Simulation summary

Formula & System & Method & Remark & E$_a$ (relative to the adsorbed state) [eV] \\
\hline
hydroxylated α-cristobalite SiO$_2$(101) with 4.9 single silanols per nm² & reaction O-Y(MeCp)2* + O3 → O-Y(MeCp)(MeCpO3)* (oxidant's insertion; following O-H* + Y(MeCp)3 → O-Y(MeCp)2* + MeCpH; the grafted Y is bonded to one O and one OH of the surface), 1.63 nm² cell & HSE06-D3(BJ)//r2SCAN+rVV10 & not checked against measurements; an electron probably moves on adsorption; its electronic state is in doubt; one determinant describes ozone poorly; the surface has already gained unpaired spins & 0.28 \\